Relaxed structures from a DFT study of the reaction Si-C + CH3OH → Si-OCH3 + H-C of one molecule with one Si-C bond in amorphous SiBCN with 8% H (modelled as Si28B24N54C8H10)

They can include metastable forms, forms that only their symmetry keeps from distorting, and reference structures, such as a clean host or a free molecule. Many lattices were held, and may come from another functional. Learned potentials proposed many of the starting structures, and made any amorphous part.

A cell of the film with the gas or its products, at a minimum along the reaction's path (24 B, 9 C, 14 H, 54 N, 1 O and 28 Si atoms), relaxed in r2SCAN+rVV10:
130
Lattice="10.8446 0.0363 -0.2325 0.0377 11.1321 0.0623 -0.2344 0.0622 10.9848" pbc="T T T"
N 6.279 0.451 0.138
N 4.509 4.103 0.149
H 3.22 10.639 0.106
H 8.812 0.981 0.214
N 8.035 6.884 0.163
N 4.108 1.3 0.439
Si 3.35 2.848 0.407
C 7.413 4.1 0.546
B 2.16 7.066 0.48
N 8.397 1.835 0.577
B 5.742 4.851 0.698
N 3.602 7.363 0.737
H 2.719 9.155 0.722
C 1.07 0.02 0.917
H 0.17 7.539 1.076
N 1.121 7.902 1.151
B 6.228 9.034 1.299
Si 5.252 0.356 1.519
Si 7.308 6.751 1.694
N 5.782 5.855 1.775
N 5.049 9.77 1.751
Si 1.373 1.375 2.002
N 2.543 2.627 1.989
B 8.099 4.302 1.99
Si 1.179 9.464 2.02
Si 7.796 1.677 2.197
Si 3.941 8.435 2.198
N 7.027 8.351 2.289
N 8.268 5.654 2.553
N 8.618 0.282 2.657
N 6.137 1.181 2.688
H 2.818 5.147 2.691
N 8.392 3.182 2.901
N 2.678 9.37 2.871
H 8.057 10.632 2.966
N 3.576 4.717 3.222
N -0.014 9.67 3.199
Si 10.142 0.122 3.314
N 0.324 1.502 3.325
Si 4.936 5.742 3.253
N 4.443 7.375 3.456
Si 3.291 3.075 3.575
B 6.785 8.386 3.726
Si 7.705 5.8 4.151
B 2.871 9.989 4.24
Si 5.4 0.918 4.267
N 6.092 5.13 4.433
C 3.706 0.114 4.533
B 0.663 2.357 4.477
N 4.736 2.588 4.484
N 7.471 7.435 4.524
N 5.781 9.091 4.532
Si 8.796 3.36 4.603
N 2.068 2.618 4.739
B 4.727 8.128 4.669
Si 0.138 9.272 4.914
N 8.934 5.054 5.027
H 10.479 7.02 5.003
C 10.091 10.902 5.135
N 10.441 2.818 5.208
N 7.343 2.834 5.345
Si 5.826 3.677 5.314
N 10.163 7.942 5.285
N 6.808 11.162 5.317
C 1.895 9.122 5.355
H 7.069 7.463 5.461
Si 2.836 1.321 5.739
H 2.639 4.049 5.672
B 6.155 9.908 5.65
N 4.043 7.927 5.878
Si 8.47 10.88 5.901
B 2.602 7.875 6.045
H 7.412 2.213 6.138
N 2.917 4.867 6.222
B 9.142 7.991 6.265
N 1.496 0.368 6.412
Si 10.643 0.975 6.416
B 8.948 5.362 6.426
B 2.128 10.153 6.48
N 8.542 9.273 6.654
N 8.763 6.706 6.946
N 8.919 0.942 7.033
N 5.159 3.844 6.95
B 1.896 5.59 6.957
N 5.965 9.468 7.068
Si -0.14 3.585 7.174
N 9.128 4.156 7.247
B 3.922 4.596 7.22
N 2.255 6.993 7.214
Si 4.461 8.757 7.321
N 3.198 9.958 7.438
H 5.786 0.652 7.525
C 3.464 1.891 7.496
B 4.979 2.488 7.477
N 6.122 1.606 7.66
N 0.913 4.844 7.777
N 0.347 2.16 7.866
Si 7.473 9.338 7.94
B 3.384 6.672 8.151
Si 3.317 0.238 8.282
Si 7.763 1.339 8.268
B 8.192 6.677 8.258
B 8.394 4.07 8.482
Si 1.862 2.173 8.645
N 4.416 7.576 8.553
C 3.517 5.185 8.686
N 7.981 5.391 8.916
N 7.719 7.918 8.881
N 7.574 10.771 8.969
N 8.07 2.825 9.223
N 1.937 0.6 9.336
Si 1.846 4.86 9.352
N 4.707 11.125 9.363
H 4.103 9.909 9.706
B 4.399 4.982 9.94
N 1.967 3.232 10.031
O 3.471 9.112 9.975
Si 6.256 10.483 9.997
N 5.481 5.915 10.286
Si 4.617 7.616 10.325
B 7.314 7.951 10.259
H 1.57 9.639 10.316
Si 7.209 5.536 10.386
B 4.804 0.848 10.462
N 1.398 6.094 10.525
H 0.38 6.201 10.492
B 1.45 0.189 10.562
B 7.762 2.932 10.702
C 6.112 8.803 10.727
C 2.57 9.732 10.794

A cell of the film with the gas or its products, at a minimum along the reaction's path (24 B, 9 C, 14 H, 54 N, 1 O and 28 Si atoms), relaxed in r2SCAN+rVV10:
130
Lattice="10.8446 0.0363 -0.2325 0.0377 11.1321 0.0623 -0.2344 0.0622 10.9848" pbc="T T T"
N 6.362 0.47 0.116
N 4.663 4.111 0.145
H 8.872 0.984 0.227
N 8.125 6.861 0.202
N 4.199 1.312 0.44
Si 3.471 2.85 0.408
B 2.336 7.183 0.385
N 8.491 1.848 0.604
C 7.435 4.076 0.591
N 3.714 7.687 0.572
B 5.897 4.586 0.898
N 1.251 8.017 1.031
C 1.386 11.035 0.999
H 0.353 7.541 1.151
B 6.332 9.043 1.341
Si 5.352 0.405 1.499
Si 7.377 6.711 1.722
N 5.849 5.755 1.781
N 5.191 9.826 1.801
Si 1.605 1.286 2.016
N 2.68 2.628 2.011
B 8.188 4.285 2.044
Si 1.321 9.513 2.051
Si 7.878 1.661 2.218
Si 4.044 8.552 2.154
N 7.078 8.297 2.327
N 8.699 0.252 2.631
N 8.341 5.634 2.598
N 6.219 1.209 2.703
H 2.837 5.171 2.809
N 8.48 3.163 2.937
N 2.781 9.371 2.914
H 8.132 10.64 3.033
N 0.069 9.628 3.191
Si 10.23 0.093 3.293
N 0.468 1.44 3.301
N 3.625 4.735 3.286
Si 4.986 5.751 3.272
N 4.493 7.391 3.408
Si 3.37 3.077 3.604
B 6.833 8.346 3.764
Si 7.773 5.776 4.199
Si 5.464 0.917 4.281
B 2.942 10 4.271
B 0.761 2.299 4.47
N 4.811 2.591 4.507
N 6.148 5.13 4.462
C 3.767 0.129 4.558
N 7.533 7.412 4.572
N 5.823 9.048 4.564
Si 8.871 3.323 4.652
B 4.746 8.107 4.674
N 2.142 2.632 4.758
Si 0.178 9.258 4.917
N 9.013 5.021 5.063
H 10.556 7.004 5.054
C 10.114 10.88 5.118
N 10.511 2.718 5.246
N 10.218 7.926 5.313
N 6.843 11.13 5.333
N 7.399 2.831 5.385
Si 5.878 3.675 5.359
C 1.93 9.131 5.36
H 7.107 7.433 5.499
H 2.721 4.087 5.715
B 6.189 9.874 5.676
Si 2.897 1.334 5.791
N 4.067 7.91 5.909
Si 8.511 10.858 5.911
B 2.621 7.894 6.065
H 7.455 2.181 6.156
N 1.502 0.408 6.329
N 2.983 4.904 6.272
B 9.183 7.968 6.281
Si 10.674 1.017 6.374
B 9.028 5.333 6.464
B 2.137 10.204 6.45
N 8.574 9.247 6.669
N 8.951 0.932 7.034
N 5.195 3.836 6.995
B 1.946 5.607 6.996
N 8.829 6.679 6.98
N 5.989 9.424 7.098
N 2.231 7.029 7.244
Si -0.051 3.556 7.264
N 9.207 4.131 7.289
B 3.993 4.648 7.269
Si 4.436 8.816 7.353
N 3.197 10.002 7.402
B 5.002 2.47 7.527
H 5.795 0.637 7.599
C 3.504 1.843 7.571
N 6.149 1.589 7.696
N 0.985 4.838 7.828
N 0.405 2.119 7.946
H 0.709 8.954 8.048
Si 7.504 9.315 7.959
Si 7.793 1.31 8.281
B 8.264 6.649 8.297
B 3.301 6.794 8.26
Si 3.367 0.159 8.397
B 8.458 4.046 8.52
H 10.526 10.354 8.453
Si 1.926 2.087 8.744
C 3.589 5.288 8.724
N 4.151 7.863 8.743
N 7.795 7.9 8.913
C 0.169 9.365 8.902
N 8.061 5.365 8.971
H 10.26 8.687 9.01
N 7.608 10.744 8.974
N 8.11 2.802 9.245
N 2.029 0.525 9.416
Si 1.951 4.851 9.376
N 4.733 11 9.427
B 4.513 5.081 9.976
O 1.099 9.552 10
Si 6.271 10.461 10.008
N 2.066 3.243 10.065
N 5.58 6.058 10.117
Si 4.809 7.636 10.317
B 7.413 7.943 10.3
Si 7.217 5.554 10.408
B 4.834 0.785 10.454
B 1.467 10.914 10.525
N 1.558 6.119 10.57
B 7.813 2.911 10.718
H 0.543 6.118 10.699
C 6.223 8.808 10.773
H 0.917 8.865 10.801

A cell of the film with the gas or its products, at a minimum along the reaction's path (24 B, 9 C, 14 H, 54 N, 1 O and 28 Si atoms), relaxed in r2SCAN+rVV10:
130
Lattice="10.8446 0.0363 -0.2325 0.0377 11.1321 0.0623 -0.2344 0.0622 10.9848" pbc="T T T"
N 6.288 0.79 0.125
N 4.562 4.067 0.11
H 2.606 8.972 0.095
C 7.095 9.245 0.053
H 8.929 1.08 0.23
N 7.986 6.894 0.234
N 4.029 1.276 0.415
Si 3.334 2.836 0.38
B 1.962 6.985 0.473
N 8.519 1.93 0.611
C 7.337 4.113 0.571
N 3.397 7.165 0.73
B 5.799 4.585 0.874
H 0.018 7.714 0.888
C 1.181 11.113 0.961
N 0.999 7.936 1.061
Si 5.256 0.44 1.484
B 6.486 9.216 1.494
N 5.746 5.763 1.751
Si 7.271 6.74 1.755
N 5.19 9.83 1.824
Si 1.171 9.453 1.945
Si 1.434 1.33 2.023
N 2.541 2.637 1.98
B 8.078 4.33 2.041
Si 3.963 8.467 2.118
Si 7.787 1.709 2.185
N 7.025 8.28 2.452
N 8.561 0.281 2.631
N 8.224 5.663 2.625
N 6.115 1.254 2.696
H 2.772 5.139 2.654
N 2.678 9.371 2.77
N 8.371 3.206 2.921
N -0.014 9.687 3.141
H 7.978 10.738 3.133
N 3.512 4.73 3.224
Si 4.871 5.747 3.236
Si 10.108 0.118 3.265
N 0.304 1.495 3.284
N 4.414 7.392 3.413
Si 3.248 3.083 3.572
B 6.732 8.327 3.862
Si 7.645 5.795 4.221
B 2.836 9.996 4.161
Si 5.355 0.921 4.255
B 0.622 2.348 4.449
N 6.019 5.131 4.424
C 3.65 0.127 4.462
N 4.67 2.587 4.512
Si 8.748 3.364 4.629
N 5.712 9.064 4.604
N 2.021 2.619 4.72
N 7.398 7.397 4.694
B 4.647 8.114 4.674
Si 0.091 9.276 4.865
H 10.43 7.037 5.02
N 8.885 5.052 5.08
C 10.025 10.89 5.082
N 10.394 2.791 5.205
N 7.273 2.856 5.334
Si 5.754 3.694 5.325
N 10.102 7.965 5.266
C 1.858 9.143 5.295
N 6.725 11.136 5.35
H 6.95 7.386 5.609
Si 2.807 1.323 5.72
H 2.593 3.988 5.676
B 6.098 9.868 5.727
N 3.955 7.891 5.888
Si 8.419 10.892 5.885
B 2.499 7.863 5.981
H 7.293 2.163 6.067
N 2.833 4.818 6.228
N 1.439 0.388 6.324
Si 10.599 0.987 6.341
B 9.092 8.022 6.268
B 2.095 10.192 6.43
B 8.915 5.388 6.478
N 8.5 9.309 6.668
N 8.882 1.026 6.927
B 1.76 5.53 6.893
Si 10.631 3.571 6.967
N 5.088 3.892 6.964
N 8.749 6.741 7.001
N 2.018 6.951 7.077
B 3.833 4.607 7.235
N 5.923 9.386 7.152
N 9.078 4.178 7.293
Si 4.356 8.75 7.338
N 3.178 10.02 7.387
C 3.439 1.863 7.498
B 4.934 2.523 7.469
H 5.789 0.726 7.556
N 6.11 1.692 7.603
N 0.836 4.782 7.773
N 0.304 2.107 7.872
Si 7.477 9.402 7.997
B 3.071 6.661 8.089
Si 7.766 1.444 8.187
Si 3.412 0.209 8.349
B 8.204 6.745 8.33
B 8.358 4.132 8.532
Si 1.84 2.108 8.618
N 3.947 7.643 8.564
C 3.375 5.202 8.711
N 7.628 10.926 8.883
N 7.968 5.454 8.989
N 7.814 8.018 8.984
N 8.042 2.876 9.237
N 4.801 0.079 9.294
N 1.944 0.528 9.336
Si 1.721 4.797 9.354
H 2.694 9.496 9.471
B 4.375 5.018 9.933
N 1.933 3.176 10.022
N 5.422 6.059 10.078
Si 6.44 10.773 10.07
Si 4.23 7.32 10.243
B 4.788 0.955 10.419
Si 7.08 5.629 10.401
B 7.625 8.134 10.418
N 1.193 6.006 10.522
H 0.177 6.109 10.453
O 4.372 8.934 10.512
C 3.105 9.541 10.478
B 1.432 0.279 10.565
H 5.941 8.84 10.644
B 7.77 2.964 10.716
H 3.241 10.528 10.88

A cell of the film after the reaction (24 B, 9 C, 14 H, 54 N, 1 O and 28 Si atoms), relaxed in r2SCAN+rVV10:
130
Lattice="10.8446 0.0363 -0.2325 0.0377 11.1321 0.0623 -0.2344 0.0622 10.9848" pbc="T T T"
N 6.274 0.783 0.126
N 4.523 4.074 0.115
H 8.912 1.082 0.235
N 7.856 6.905 0.239
H 2.919 9.055 0.213
C 7.329 9.401 0.19
N 4.029 1.305 0.416
Si 3.302 2.846 0.391
B 2.033 7.033 0.445
H 8.282 9.888 0.485
N 8.506 1.929 0.626
C 7.302 4.1 0.587
N 3.473 7.233 0.71
H 0.089 7.77 0.788
B 5.757 4.567 0.888
N 1.062 7.981 1.015
C 1.208 11.1 0.986
Si 5.248 0.454 1.484
B 6.476 9.226 1.508
N 5.7 5.733 1.77
Si 7.203 6.719 1.774
N 5.182 9.838 1.838
N 2.522 2.638 1.994
Si 1.186 9.458 1.963
Si 1.434 1.32 2.051
B 8.049 4.327 2.054
Si 3.974 8.477 2.149
Si 7.775 1.709 2.201
N 6.957 8.254 2.466
N 8.19 5.664 2.633
N 8.545 0.279 2.65
N 6.101 1.256 2.706
H 2.713 5.152 2.721
N 2.678 9.361 2.806
N 8.358 3.209 2.933
N -0.021 9.676 3.15
H 7.956 10.755 3.174
Si 10.093 0.107 3.281
N 0.286 1.484 3.297
N 3.47 4.73 3.258
Si 4.835 5.734 3.257
N 4.382 7.377 3.436
Si 3.223 3.08 3.588
B 6.681 8.316 3.877
Si 7.62 5.799 4.236
B 2.819 9.99 4.191
Si 5.334 0.92 4.264
N 5.996 5.13 4.435
C 3.625 0.129 4.484
B 0.596 2.343 4.463
N 4.65 2.587 4.511
Si 8.729 3.367 4.644
N 5.664 9.056 4.617
N 1.994 2.614 4.733
N 7.368 7.401 4.709
B 4.609 8.096 4.697
Si 0.067 9.264 4.882
H 10.395 7.026 5.045
N 8.86 5.058 5.1
C 9.998 10.877 5.096
N 10.369 2.788 5.22
N 7.252 2.853 5.337
Si 5.732 3.691 5.329
N 10.073 7.957 5.29
C 1.831 9.137 5.321
N 6.701 11.123 5.352
H 6.929 7.388 5.629
Si 2.774 1.322 5.736
H 2.549 4 5.68
B 6.056 9.864 5.734
N 3.921 7.872 5.913
Si 8.391 10.881 5.9
B 2.465 7.856 6.011
H 7.271 2.172 6.08
N 2.793 4.831 6.226
N 1.41 0.383 6.343
B 9.059 8.018 6.291
Si 10.569 0.977 6.36
B 8.885 5.389 6.501
B 2.065 10.187 6.454
N 8.469 9.302 6.691
N 8.853 1.016 6.942
B 1.729 5.533 6.91
Si 10.605 3.564 6.988
N 5.055 3.9 6.957
N 8.705 6.743 7.029
N 1.986 6.953 7.113
B 3.799 4.614 7.229
N 5.881 9.382 7.152
N 9.05 4.174 7.309
Si 4.321 8.741 7.356
N 3.154 10.019 7.405
H 5.761 0.742 7.55
C 3.404 1.873 7.501
B 4.905 2.533 7.464
N 6.085 1.707 7.58
N 0.807 4.779 7.789
N 0.274 2.097 7.894
Si 7.424 9.402 8.004
B 3.04 6.664 8.126
Si 7.724 1.433 8.196
Si 3.399 0.22 8.346
B 8.142 6.745 8.356
B 8.332 4.125 8.549
Si 1.812 2.095 8.637
N 3.899 7.665 8.609
C 3.359 5.195 8.701
N 7.565 10.917 8.877
N 7.95 5.449 9.015
N 7.703 8.017 9.008
N 8.007 2.867 9.249
N 4.804 0.154 9.265
N 1.944 0.506 9.356
Si 1.714 4.798 9.357
H 2.88 9.495 9.557
B 4.34 5.015 9.93
N 1.902 3.175 10.031
N 5.398 6.032 10.061
Si 6.38 10.729 10.085
Si 4.332 7.379 10.253
B 4.794 1.009 10.41
Si 7.035 5.604 10.409
B 7.517 8.15 10.446
N 1.245 6.026 10.534
H 0.226 6.115 10.519
O 4.668 8.978 10.483
C 3.366 9.599 10.525
B 1.453 0.254 10.589
B 7.741 2.954 10.73
H 3.465 10.601 10.87
